Computed values

Compound & System & Method & Remark & ¹⁷⁷Hf Fermi contact hyperfine interaction [MHz] & ¹⁷⁷Hf anisotropic hyperfine parameter b (A∥ = a + 2b) [MHz] \\
\hline
ferroelectric orthorhombic HfO2 & complex of Mg on the Hf site and Ta on the Hf site, charge -2, spin 1/2, about C1 symmetry, nucleus: Hf with 7 O at 1.98 to 2.27 Å, 3.88 Å from the atom with the most spin & DD-PBE0 on HSE06 geometries & hardly checked against measurements for such a metal; the electron may be partly the host's own; the isotropic part lacks core polarization & 6.25 & 0.50 \\